With r²SCAN+rVV10, we obtain for the band of the antisymmetric Si-Cl stretch of Cl bonded to Si (mixed with the skeletal bend at Si bonded to three Cl and O; 3 modes per cell) at the reacting site after the step Hf-O-H* + SiCl4 → Hf-O-SiCl3* + HCl (earlier: HfCl4 binds at O-H and loses Cl as HCl, then H2O replaces the grafted group's Cl with OH, releasing HCl (three times)) on α-cristobalite SiO2(101) surface with 4.9 single silanol groups per nm² (computational cell 1.6 nm² in area) (remark: not checked against measurements; the product may have lower forms) an integrated IR absorption intensity per cell, polarised along the surface normal of 180 km/mol.
With HSE06 hybrid DFT, we obtain for a complex of a lanthanum substitutional on aluminum and an oxygen interstitial in α-Al2O3 in R-3c (charge -1, spin 1/2, about C1 symmetry, nucleus: O with 3 Al at 1.79 to 1.86 Å and 1 La at 2.55 Å, 2.13 Å from the atom with the most spin) (remark: this charge is never the stable one) a l = 1 component of the spin population in the atom's PAW sphere of 0.043 electrons.
Calculations on a complex of a substitutional platinum impurity and the carbon interstitial in diamond cubic Si in Fd-3m (total magnetic moment 1 μB for q = +1 and 0 μB for q = 0, metastable configuration at q = 0) with DD-r²SCAN (remark: the same atoms are lower as another defect; a lower electronic state was found; such values missed their lab check) yield a lattice relaxation energy in charge state +1, starting from the relaxed structure of charge state 0 of 0.08 eV, a mean number of phonons emitted (Huang–Rhys factor) on relaxing in charge state +1 from the charge 0 geometry of 3.2, an effective phonon frequency ħΩ for charge state +1 in the +1/0 configuration coordinate diagram of 26 meV, a lattice relaxation energy in charge state 0, starting from the relaxed structure of charge state +1 of 0.08 eV, a mean number of phonons emitted (Huang–Rhys factor) on relaxing in charge state 0 from the charge +1 geometry of 3.1 and an effective phonon frequency ħΩ for charge state 0 in the +1/0 configuration coordinate diagram of 27 meV.
With ωB97M-V//ωB97X-D3(BJ), we obtain for the gas-phase abstraction Hf(CH3O)4 + NH2 → Hf(CH3O)3(HCHO) + NH3 a κ_Eck at 100 °C for the highest-lying TS of 1, a κ_Eck at 200 °C for the highest-lying TS of 1, a κ_Eck at 300 °C for the highest-lying TS of 1 and a κ_Eck at 400 °C for the highest-lying TS of 1.
Calculations on SiCl4 adsorbed on Si-terminated Mo3Si(110) precovered with 3.7 N(CH3)2 per nm² (1.35 nm² cell) with r²SCAN+rVV10//rev-vdW-DF2 (remark: the same calculation in rev-vdW-DF2 missed its lab check on clean surfaces; the search may have missed a lower arrangement of the layer) yield an adsorption energy E_ads (negative = bound) of -0.33 eV and a change in adsorbate binding energy from the clean surface (positive = weakened, negative = strengthened) of 0.14 eV.
Calculations on MoO2Cl2 on the Si-terminated tetragonal MoSi2(112) surface at an initial I coverage of 5.6 atoms/nm² (slab area 1.24 × 10⁻¹⁴ cm² per cell) with r²SCAN+rVV10//rev-vdW-DF2 (remark: the same calculation in rev-vdW-DF2 missed its lab check on clean surfaces; the surface itself rearranges; the layer rearranges into a higher form than its reference, and a lower one may exist; an adsorbed state may be short-lived; the search may have missed a lower arrangement of the layer) yield a change in adsorbate binding energy from the clean surface (positive = weakened, negative = strengthened) of 1.11 eV.
Calculations on a surface Hf atom (bonded to 7 O, and to F of the adsorbate; 4.5 Å below the adsorbate-free surface's top heavy atom) beside reacted ClF3 (split into ClF2 (on Hf) and F (on Hf)) on amorphous HfO2 bearing 6.7 fluorine atoms per square nanometer (surface concentration Γ = 0.84 nm⁻²) with HSE06 ΔSCF on r²SCAN+rVV10 geometries (remark: its lab check passed, but had no case like this; one small patch, and a learned potential made the glass; the surface is metastable, as it has a lower form; other products may be lower; less sure for a transition metal in a compound) yield a binding energy offset of the hafnium 4f7/2 photoemission peak from the substrate's own peak of 0.15 eV.
With r²SCAN+rVV10//rev-vdW-DF2, we obtain for AlCl3 on Al/Sc-terminated Al3Sc(111) with preadsorbed Cp (3.0 nm⁻²) (slab area 2.03 × 10⁻¹⁴ cm² per cell) (remark: the same calculation in rev-vdW-DF2 missed its lab check on clean surfaces; the surface itself rearranges; may include a further rebuilding of the surface) an adsorption energy E_ads (negative = bound) of -1.49 eV.
With DD-PBE0 on HSE06 geometries, we obtain for a strontium substitutional on zirconium in monoclinic O2Zr (charge -1, spin 1/2, about C1 symmetry, nucleus: Zr with 7 O at 1.98 to 2.34 Å, 2.11 Å from the atom with the most spin) (remark: this charge is never the stable one) a quadrupole interaction constant eQV_zz/h for zirconium-91 of -42.5 MHz and a Voronoi spin population of the atom of -0.013 electrons.
Calculations on Ca on Ga's site next to Ge on Ga's site in β-Ga2O3 in C2/m (charge +1, spin 1/2, on the Ga site with 4 O at a mean 1.84 Å and the Ga site with 6 O at a mean 2.00 Å, about C1 symmetry, nucleus: Ge with 4 O at 1.73 to 1.77 Å, part of the defect, 4.85 Å from the atom with the most spin) with HSE06 hybrid DFT yield a CQ(⁷³Ge) of -29.2 MHz, an asymmetry parameter of the electric-field-gradient (EFG) tensor of 0.26 and a Voronoi spin population of the atom of 0.000 electrons.
With rev-vdW-DF2, we obtain for RuO4 on Ru/Si-terminated RuSi(110) (CsCl type) with 12.3 H/nm² precoverage (slab area 0.97 × 10⁻¹⁴ cm² per cell) (remark: the surface itself rearranges; the layer rearranges into a higher form than its reference, and a lower one may exist; an adsorbed state may be short-lived) a shortest Ru-Ru bond length at the adsorbate/surface interface of 2.37 Å, a d(Ru_ads–Si_surf), shortest of 2.89 Å, a d(O_ads–Si_surf), shortest of 1.67 Å, a d(O_ads–Ru_surf), shortest of 2.26 Å and a longest Ru-O bond length in the adsorbate of 2.09 Å.
Calculations on SiGe (F-43m) with Mn on 3.12% of the Si sites (7.3×10²⁰ cm⁻³) (ordered alloy, periodic array of neutral dopants, at the undoped r2SCAN lattice) with r2SCAN meta-GGA (remark: not checked against measurements) yield a mean linear strain ε_lin if the fixed-cell constraint were released of 0.097 %, a doping-induced linear strain coefficient β (ε = βN) of 1.33 Å^3 and a computed bandgap variation arising from impurity-induced lattice strain alone of 0.005 eV.